Simulation summary

r²SCAN run on selenium-doped InAs (F-43m) with a dopant concentration of 2.8×10²⁰ atoms/cm³ (1.56% of the arsenic replaced), regular array of uncharged dopant atoms, r2SCAN+rVV10-optimized cell of the undoped host, spin-orbit effects omitted (remark: not checked against measurements) finished: Fermi-surface band velocity as a fraction of the undoped band's, corrected for folding by the dopant superlattice = 0.99, band-unfolding weight on the Fermi surface = 98 %, Se-derived fraction of the band at the Fermi level EF = 1.6 %, percentage contribution of the replaced atom to the undoped band at the Fermi level = 0.6 %
LAK on r2SCAN geometries run on 4H-SiC (P63mc) with Sn on 1.56% of the Si sites (7.6×10²⁰ cm⁻³), periodic array of neutral dopants, site beside 4 C (hexagonal), at the undoped r2SCAN lattice, site symmetry 3m, no spin-orbit coupling (remark: not checked against measurements; another form is close in energy, and other methods may prefer it) finished: conduction band velocity renormalization v/v_undoped at the nominal Fermi level for one electron per dopant (corrected for Brillouin-zone folding) = 1, unfolded conduction band (CB) weight at the Fermi level for an electron density equal to the dopant density = 98 %, Sn contribution to the conduction band at the energy reached by filling it with one electron per dopant = 1.7 %, wavefunction weight of the undoped conduction band on the replaced atom, at the nominal Fermi level for one electron per impurity atom = 1.2 %
r²SCAN run on In2O3 (Ia-3) with Ge on 6.25% of the In sites (1.9×10²¹ cm⁻³), periodic array of neutral dopants, site beside 6 O, at the undoped r2SCAN lattice, site symmetry -3, no spin-orbit coupling (remark: not checked against measurements; another form is close in energy, and other methods may prefer it) finished: Fermi-surface band velocity as a fraction of the undoped band's, corrected for folding by the dopant superlattice = 1, band-unfolding weight on the Fermi surface = 95 %, Ge-derived fraction of the band at the Fermi level EF = 3.4 %, percentage contribution of the replaced atom to the undoped band at the Fermi level = 3.5 %
r2SCAN on r2SCAN+rVV10 geometries run on Mo-site-doped 2H-MoSe2 (P63/mmc) with an atomic ratio Nb/(Mo + Nb) of 4.17% (6.7×10²⁰ cm⁻³), layered bulk, periodic dopants (q = 0), undoped r2SCAN+rVV10 cell, w/o SOC (remark: not checked against measurements) finished: Fermi-surface band velocity as a fraction of the undoped band's, corrected for folding by the dopant superlattice = 0.95, band-unfolding weight on the Fermi surface = 81 %, Nb-derived fraction of the band at the Fermi level EF = 5.9 %, percentage contribution of the replaced atom to the undoped band at the Fermi level = 3.2 %